Crystal	Space group	System	Functional	Remark	Result
CoCuAl	-	(100) film, about 7 Å thick	vdW-DF	doubtful	mean density of states in a window of roughly ±0.2 eV centred on EF 0.967 states/eV per atom
Bi	-	(11-20)-cut slab, film thickness ~12 Å	DFT (LDA)	doubtful	mean density of states in a window of roughly ±0.2 eV centred on EF 0.126 states/eV per atom
B2NbTi	Amm2	(010) facet, thickness t = 4.9 Å	DFT (LDA)	-	mean density of states in a window of roughly ±0.2 eV centred on EF 0.993 states/eV per atom
Mo2W	I4/mmm	-	DFT-PBEsol	-	mean density of states in a window of roughly ±0.2 eV centred on EF 0.567 states/eV per atom
N2TaW	Imm2	-	DFT-PBE	-	mean density of states in a window of roughly ±0.2 eV centred on EF 0.353 states/eV per atom; mean magnitude of the group velocity on the Fermi surface 5.374 10⁵ m/s
TiIrO4	Cmmm	(010) surface, 12.9 Å film	RPBE	-	mean density of states in a window of roughly ±0.2 eV centred on EF 0.459 states/eV per atom
NbSSe	P63mc	sheet, 1 layer	MS2	-	mean density of states in a window of roughly ±0.2 eV centred on EF 0.882 states/eV per atom
AuSn2	Fm-3m	(111) surface, 15.3 Å film	DFT (LDA)	doubtful	mean density of states in a window of roughly ±0.2 eV centred on EF 0.538 states/eV per atom